Calculated properties

crystal; symmetry; method; result
Sn2Au7Ag3; P2/m; DFT (r2SCAN); D(E_F) with spin-orbit interaction 0.35 per eV per atom
IrMn2N; P-6m2; DFT (r2SCAN); "D(E_F) with spin-orbit interaction 0.49 per eV per atom; cohesive energy per atom with spin-orbit coupling (SOC) 4.80 eV/atom"